Calculated properties

According to r2SCAN with HSE06 band edges, B at the O position (B_O) in cubic Sc2O3 (Ia-3, cubic) (remark: an unsure finite-size correction) has a ZPL energy for electron capture by the +5 charge state of 2.89 eV, a lattice relaxation energy for electron capture by the +5 charge state of 0.99 eV, a mean phonon energy ħω for electron capture at q = +5 of 54 meV, a Huang–Rhys factor (lower bound) for electron capture in the +5 charge state of 18.4, a classical electron capture barrier ΔEb (initial charge +5) of 0.91 eV and a luminescence band width at 300 K for capture of an electron by the defect with charge +5 of 0.62 eV.